Ziman's formula (on r2SCAN's electron-phonon coupling, with PBEsol's spin-orbit correction) run on rhombohedral Hf1 Ir3 Os1 Sb4 Ti3 [R3m], spin-orbit: if heavy finished: r2SCAN phonon-limited temperature coefficient of resistivity α at 300 K with any correction for spin-orbit coupling = 0.376 % per K
r2SCAN+rVV10 run on Ba2GaN2 [I4/mmm], (103) surface (remark: perhaps lowered by a distortion) finished: γ_surf = 0.46 J/m^2
DFT-r2SCAN run on hexagonal B8 Nb3 V1 [P6/mmm] finished: magnetic moment per atom = 0.00 Bohr magnetons per atom
r2SCAN+rVV10 run on tetragonal Ca1 Cu2 Na1 Sb2 [P4mm] finished: rigidity modulus = 26.7 GPa, Young's modulus = 68.6 GPa
DFT-r2SCAN run on tetragonal B2 Co2 Li1 [I4/mmm] finished: volume = 9.2 Å³/atom
DFT-r2SCAN run on rhombohedral Bi1 Cl6 Lu1 [R3] finished: volume = 31.8 Å³/atom
DFT-r2SCAN run on LiSi11B6 [Pmna] finished: volume = 15.2 Å³/atom
DFT-PBEsol run on tetragonal Mn5 N5 Ni1 [P4/mmm] finished: rigidity modulus = 119 GPa, Young's modulus = 303 GPa
r2SCANh run on tetragonal neodymium orthoniobate [I4_1/amd] (remark: 4f levels left out) finished: calculated band gap = 5.57 eV
DFT-r2SCAN run on cubic Ga1 Li6 N4 Sc1 [I2_13] finished: B_0 = 103 GPa
r2SCAN's bands fitted to HSE06's (with spin-orbit coupling) run on rhombohedral Ba6 N2 Se3 [R-3c], temperature: 600, bands: hse06, carriers: holes, doping: 19 finished: HSE06+SOC band gap of the bands used = 2.56 eV
DFT-r2SCAN run on triclinic La1 Na1 Pb2 Se5 Sn1 [P1], (114) facet finished: γ_surf = 0.30 J/m^2
r2SCAN+rVV10 run on Hg2TeF5 [P41212] finished: ρ = 7.13 g/cm³, energy above the convex hull of competing phases = 19 meV/atom, crystal binding energy relative to isolated atoms = 2.78 eV atom⁻¹, DOS at the Fermi level = 0.05 per eV per atom
DFT-r2SCAN run on trigonal O2 S1 Sc1 Y1 [P3m1] finished: formation energy = -3.39 eV atom⁻¹
DFT-r2SCAN run on hexagonal C6 F5 Sr3 [P-6m2] finished: volume = 12.1 Å³/atom
phonons at Γ and the response to a field (r2SCAN) run on orthorhombic La1 Pt1 Rh3 Sb1 Te3 Y3 [Amm2], temperature: 600, bands: hse06, carriers: holes, doping: 19 finished: AMSET input static dielectric constant ε_0 = 20.8, effective polar optical phonon energy = 20 meV